DFT results

Rb5AuF8 in I-4 by r²SCAN -> ΔE_f -2.4 eV per atom